Computed values

crystal  symmetry  case  functional  remark  result
TlTeSe2  P-1  (-111) surface  r²SCAN+rVV10  perhaps lowered by a distortion  surface energy per unit area 0.2 J/m²
Ti2C  Fd-3m  (100) surface  r2SCAN  -  workfunction 3.8 eV
Sc2AlSi  Amm2  -  anisotropic Eliashberg theory in r²SCAN  -  anisotropic Migdal–Eliashberg critical temperature Tc (r²SCAN, SOC-corrected where applicable) 0.0 K
Ba4GaO  Cmcm  -  r2SCAN  -  cell volume per atom 37 Å3/atom